First-principles data

shorted MIM capacitor with a wurtzite Al0.67Sc0.33N(0001) dielectric and Al(111) electrodes, 8 cation planes thick, ordered alloy with zigzag chains of the rarer cation, fcc Al strained to fit the film, abrupt single-domain model, with 1/3 N removed for each outermost cation at its top interface, polarized toward the top interface, at the interface that the polarization points away from
functional: r²SCAN+rVV10
remark: not checked against measurements; an electrode reconstructed
number of contacts per unit area between film N and electrode Al atoms: 10.9 per nm²
shortest contact distance between film N and electrode Al atoms: 1.93 angstrom
average N(film)–Al(electrode) bond length: 1.95 angstrom
number of contacts per unit area between film Sc and electrode Al atoms: 14.5 per nm²
shortest contact distance between film Sc and electrode Al atoms: 2.95 angstrom
average Sc(film)–Al(electrode) bond length: 3.24 angstrom